First-principles data

According to r²SCAN, CaPd₆Sb₄ (P-6m2) has a volume of 19.6 Å3/atom.

According to r²SCAN, Ca₈In₂Bi (Immm) has a volume of 33.1 Å3/atom.

According to r2SCAN+rVV10, C₁₄H₂₀CoN₁₀O₈ (P-1) has a volume of 8.8 Å3/atom.

According to r2SCAN+U+rVV10, Rb₂VI₄Br₂ (C2/m) has a volume of 36.3 Å3/atom.

According to r²SCAN, Co₆Ge₅ (C2/m) has a volume of 12.3 Å3/atom.

At the r²SCAN level, ScZrP₂ (P4/mmm) shows a volume of 18.6 Å3/atom.

According to r²SCAN, Eu₂YTaO₆ (P2₁/c) has a volume of 13.9 Å3/atom.

According to r²SCAN, ZrTiSb (P4/nmm) has a volume of 20.6 Å3/atom.

At the r2SCAN+rVV10 level, RbTlCdSe₂ (C2/m) shows a volume of 32.5 Å3/atom.

At the r2SCAN+rVV10 level, Cs2ThI4Br2 (C2/m) shows a volume of 43.9 Å3/atom.

According to r2SCAN+rVV10, NaYCl₄ (P2/c) has a volume of 26.6 Å3/atom.

At the r²SCAN level, BaFeIrAs2 (I-4m2) shows a volume of 21.3 Å3/atom.